DFT results

GW (G₀W₀@PBE) run on InAlPAs [P3m1], +1% biaxial strain in the (0001) plane finished: calculated Eg^dir = 1.876 eV